{"compound": "Y2TeH4", "space_group": "R-3m, rhombohedral", "method": "MACE-MPA-0 (machine-learned potential)", "elastic stiffness c44 [GPa]": 41.21, "Poisson's ratio (Voigt–Reuss–Hill average)": 0.218, "polycrystalline longitudinal sound velocity [km s⁻¹]": 5.268, "aggregate shear-wave velocity VS [km s⁻¹]": 3.164, "Debye temperature from elastic constants [K]": 432.2}
{"compound": "Au3GaAlSb5", "space_group": "R3m, rhombohedral", "method": "PET-OMAD-S (machine-learned potential)", "elastic stiffness c44 [GPa]": 4.13, "Poisson's ratio (Voigt–Reuss–Hill average)": 0.441, "polycrystalline longitudinal sound velocity [km s⁻¹]": 2.987, "aggregate shear-wave velocity VS [km s⁻¹]": 0.970, "Debye temperature from elastic constants [K]": 107.5}
{"compound": "Zn4CdS5", "space_group": "I-4m2, tetragonal", "method": "PET-OMAD-S (machine-learned potential)", "elastic stiffness c44 [GPa]": 40.02, "Poisson's ratio (Voigt–Reuss–Hill average)": 0.322, "polycrystalline longitudinal sound velocity [km s⁻¹]": 5.036, "aggregate shear-wave velocity VS [km s⁻¹]": 2.581, "Debye temperature from elastic constants [K]": 315.9}
{"compound": "CuAu2In", "space_group": "P4/mmm", "method": "PET-OMAD-S (machine-learned potential)", "elastic stiffness c44 [GPa]": 31.51, "Poisson's ratio (Voigt–Reuss–Hill average)": 0.432, "polycrystalline longitudinal sound velocity [km s⁻¹]": 3.209, "aggregate shear-wave velocity VS [km s⁻¹]": 1.107, "Debye temperature from elastic constants [K]": 146.9}
{"compound": "Mn2AlSi", "space_group": "I4mm, tetragonal", "method": "PET-OMat-S (machine-learned potential)", "elastic stiffness c44 [GPa]": 61.08, "Poisson's ratio (Voigt–Reuss–Hill average)": 0.269, "polycrystalline longitudinal sound velocity [km s⁻¹]": 7.157, "aggregate shear-wave velocity VS [km s⁻¹]": 4.026, "Debye temperature from elastic constants [K]": 567.4}
{"compound": "Sr3Sc4O9", "space_group": "R3, rhombohedral", "method": "rigid-ion Morse (force field)", "remark": "doubtful", "elastic stiffness c44 [GPa]": 48.35, "Poisson's ratio (Voigt–Reuss–Hill average)": 0.297, "polycrystalline longitudinal sound velocity [km s⁻¹]": 7.002, "aggregate shear-wave velocity VS [km s⁻¹]": 3.760, "Debye temperature from elastic constants [K]": 519.3}
{"compound": "Sc3AuZn3Si2", "space_group": "P-62m, hexagonal", "method": "PET-MAD-S 1.6 (machine-learned potential)", "elastic stiffness c44 [GPa]": 77.17, "Poisson's ratio (Voigt–Reuss–Hill average)": 0.246, "polycrystalline longitudinal sound velocity [km s⁻¹]": 5.318, "aggregate shear-wave velocity VS [km s⁻¹]": 3.088, "Debye temperature from elastic constants [K]": 397.5}
{"compound": "Pb3Si5", "space_group": "I-42m, tetragonal", "method": "SevenNet-0 (machine-learned potential)", "elastic stiffness c44 [GPa]": 8.46, "Poisson's ratio (Voigt–Reuss–Hill average)": 0.419, "polycrystalline longitudinal sound velocity [km s⁻¹]": 3.145, "aggregate shear-wave velocity VS [km s⁻¹]": 1.175, "Debye temperature from elastic constants [K]": 129.9}
{"compound": "Pt4Pd3In", "space_group": "I4/mmm, tetragonal", "method": "SevenNet-0 (machine-learned potential)", "elastic stiffness c44 [GPa]": 65.43, "Poisson's ratio (Voigt–Reuss–Hill average)": 0.387, "polycrystalline longitudinal sound velocity [km s⁻¹]": 4.053, "aggregate shear-wave velocity VS [km s⁻¹]": 1.740, "Debye temperature from elastic constants [K]": 231.7}
{"compound": "Cs6OTe2", "space_group": "P-3m1", "method": "PET-OMat-S (machine-learned potential)", "elastic stiffness c44 [GPa]": 3.74, "Poisson's ratio (Voigt–Reuss–Hill average)": 0.303, "polycrystalline longitudinal sound velocity [km s⁻¹]": 2.060, "aggregate shear-wave velocity VS [km s⁻¹]": 1.095, "Debye temperature from elastic constants [K]": 102.5}
{"compound": "Ba2SrBi2", "space_group": "P-3m1, trigonal", "method": "PET-OMat-S+D3(BJ) (machine-learned potential)", "elastic stiffness c44 [GPa]": 12.87, "Poisson's ratio (Voigt–Reuss–Hill average)": 0.324, "polycrystalline longitudinal sound velocity [km s⁻¹]": 2.557, "aggregate shear-wave velocity VS [km s⁻¹]": 1.304, "Debye temperature from elastic constants [K]": 123.1}
{"compound": "Na3LiTe2", "space_group": "P-4m2, tetragonal", "method": "MACE-MPA-0 (machine-learned potential)", "elastic stiffness c44 [GPa]": 11.08, "Poisson's ratio (Voigt–Reuss–Hill average)": 0.280, "polycrystalline longitudinal sound velocity [km s⁻¹]": 3.526, "aggregate shear-wave velocity VS [km s⁻¹]": 1.950, "Debye temperature from elastic constants [K]": 207.6}
{"compound": "CsK2Au3", "space_group": "P4/mmm, tetragonal", "method": "GGA-PBEsol", "elastic stiffness c44 [GPa]": 12.19, "Poisson's ratio (Voigt–Reuss–Hill average)": 0.301, "polycrystalline longitudinal sound velocity [km s⁻¹]": 2.002, "aggregate shear-wave velocity VS [km s⁻¹]": 1.069, "Debye temperature from elastic constants [K]": 113.0}
{"compound": "ilmenite-type MgSnO3", "method": "GGA-PBEsol", "elastic stiffness c44 [GPa]": 72.21, "maximum zone-centre vibrational frequency of the computational cell [cm^-1]": 615.4, "Poisson's ratio (Voigt–Reuss–Hill average)": 0.280, "polycrystalline longitudinal sound velocity [km s⁻¹]": 6.782, "aggregate shear-wave velocity VS [km s⁻¹]": 3.751, "Debye temperature from elastic constants [K]": 553.7}
{"compound": "Zn2BiS", "space_group": "R-3m, rhombohedral", "method": "SevenNet-l3i5 (machine-learned potential)", "elastic stiffness c44 [GPa]": 5.91, "Poisson's ratio (Voigt–Reuss–Hill average)": 0.416, "polycrystalline longitudinal sound velocity [km s⁻¹]": 3.040, "aggregate shear-wave velocity VS [km s⁻¹]": 1.151, "Debye temperature from elastic constants [K]": 140.5}
{"compound": "ZrNbSe4", "space_group": "I-4m2, tetragonal", "method": "PET-OMAD-S (machine-learned potential)", "elastic stiffness c44 [GPa]": 22.59, "Poisson's ratio (Voigt–Reuss–Hill average)": 0.209, "polycrystalline longitudinal sound velocity [km s⁻¹]": 4.235, "aggregate shear-wave velocity VS [km s⁻¹]": 2.568, "Debye temperature from elastic constants [K]": 298.1}